{"formula": "MoC", "sg": "P-6m2", "case": "Ag diffusing by the vacancy mechanism, Mo-site species + V_Mo pair, chemical-potential range cut off by elemental precipitation or spontaneous vacancies, stability against other compounds not imposed", "xc": "PBEsol on r2SCAN geometries", "remark": "the same calculation in r2SCAN missed its lab check; diffusion in real samples may be far faster", "Mo-rich activation energy for diffusion via equilibrium vacancies [eV]": 8.81, "C-rich activation energy for diffusion via equilibrium vacancies [eV]": 8.36}
{"formula": "RhAl", "sg": "Pm-3m", "case": "Si migration by the vacancy mechanism, on Al's site, paired with a vacancy of Al, rich limits set by the pure elements or spontaneous vacancies, ignoring other compounds", "xc": "RPBE on r2SCAN geometries", "remark": "the same calculation in r2SCAN missed its lab check; diffusion in real samples may be far faster", "Rh-rich activation energy for diffusion via equilibrium vacancies [eV]": 1.76, "Al-rich activation energy for diffusion via equilibrium vacancies [eV]": 3.34}
{"formula": "RuSi", "sg": "Pm-3m", "case": "Cr diffusing by the vacancy mechanism, Si-site species + V_Si pair, chemical-potential range cut off by elemental precipitation or spontaneous vacancies, stability against other compounds not imposed", "xc": "r2SCAN", "remark": "this method missed its lab check; diffusion in real samples may be far faster", "Ru-rich activation energy for diffusion via equilibrium vacancies [eV]": 4.01, "Si-rich activation energy for diffusion via equilibrium vacancies [eV]": 4.28}
{"formula": "TiC", "sg": "Fm-3m", "case": "Sc diffusing by the vacancy mechanism, Ti-site species + V_Ti pair, chemical-potential range cut off by elemental precipitation or spontaneous vacancies, stability against other compounds not imposed", "xc": "PBEsol on r2SCAN geometries", "remark": "the same calculation in r2SCAN missed its lab check; an upper bound; a lower path may be missing; diffusion in real samples may be far faster", "Ti-rich activation energy for diffusion via equilibrium vacancies [eV]": 10.74, "C-rich activation energy for diffusion via equilibrium vacancies [eV]": 10.07}
{"formula": "TaSi2", "sg": "P6222", "case": "La diffusing by the vacancy mechanism, Si-site species + V_Si pair, chemical-potential range cut off by elemental precipitation or spontaneous vacancies, stability against other compounds not imposed", "xc": "optB86b-vdW on r2SCAN geometries", "remark": "the same calculation in r2SCAN missed its lab check; diffusion in real samples may be far faster", "Ta-rich activation energy for diffusion via equilibrium vacancies [eV]": 1.34, "Si-rich activation energy for diffusion via equilibrium vacancies [eV]": 2.02}
{"formula": "W", "sg": "Im-3m", "case": "Hf diffusing by the vacancy mechanism, W-site substitutional–vacancy pair, vacancy also on the W site", "xc": "r2SCAN", "remark": "this method missed its lab check on differences between solutes", "activation energy for diffusion including vacancy formation, thermal equilibrium vacancies [eV]": 5.41, "diffusion activation energy at constant vacancy concentration [eV]": 1.80}
{"formula": "Ni3Si", "sg": "Pm-3m", "case": "Hf diffusing by the vacancy mechanism, initial Hf substitution on the Ni sublattice with an Ni vacancy, most stable pair places Hf on a Si site, chemical-potential bounds set by the pure elements or zero vacancy formation energy, no other compounds considered", "xc": "r2SCAN", "remark": "this method missed its lab check; an upper bound; diffusion in real samples may be far faster", "Ni-rich activation energy for diffusion via equilibrium vacancies [eV]": 2.30, "Si-rich activation energy for diffusion via equilibrium vacancies [eV]": 1.72}
{"formula": "Mo", "sg": "Im-3m", "case": "K migration by the vacancy mechanism, on Mo's site, paired with a vacancy of Mo", "xc": "RPBE on r2SCAN geometries", "remark": "the same calculation in r2SCAN missed its lab check on differences between solutes", "activation energy for diffusion including vacancy formation, thermal equilibrium vacancies [eV]": 3.51, "diffusion activation energy at constant vacancy concentration [eV]": 0.72}
{"formula": "IrSi", "sg": "Pnma", "case": "Ge diffusing by the vacancy mechanism, substitutional on the Si site, paired with a Si vacancy, b < a < c setting, chemical potentials limited by the elemental phases or spontaneous vacancy formation, competing compounds neglected", "xc": "optB86b-vdW on r2SCAN geometries", "remark": "the same calculation in r2SCAN missed its lab check; diffusion in real samples may be far faster", "Ir-rich activation energy for diffusion via equilibrium vacancies [eV]": 3.37, "Si-rich activation energy for diffusion via equilibrium vacancies [eV]": 4.67}
{"formula": "Re", "sg": "P63/mmc", "case": "Hf diffusing by the vacancy mechanism, Re-site substitutional–vacancy pair, vacancy also on the Re site", "xc": "RPBE on r2SCAN geometries", "remark": "the same calculation in r2SCAN missed its lab check on differences between solutes", "activation energy for diffusion including vacancy formation, thermal equilibrium vacancies [eV]": 4.23, "diffusion activation energy at constant vacancy concentration [eV]": 1.10}
{"formula": "AlTi2N", "sg": "P63/mmc", "case": "Cd diffusing by the vacancy mechanism, Al-site substitutional–vacancy pair, vacancy also on the Al site", "xc": "optB86b-vdW on r2SCAN geometries", "remark": "the same calculation in r2SCAN missed its lab check; diffusion in real samples may be far faster", "Ea for diffusion, equilibrium cv, vs. bulk Al [eV]": 3.80}
{"formula": "ZrSi2", "sg": "Cmcm", "case": "Al migration by the vacancy mechanism, on Si's site, paired with a vacancy of Si, axes c < a < b, rich limits set by the pure elements or spontaneous vacancies, ignoring other compounds", "xc": "r2SCAN", "remark": "this method missed its lab check; diffusion in real samples may be far faster", "Zr-rich activation energy for diffusion via equilibrium vacancies [eV]": 1.43, "Si-rich activation energy for diffusion via equilibrium vacancies [eV]": 2.22}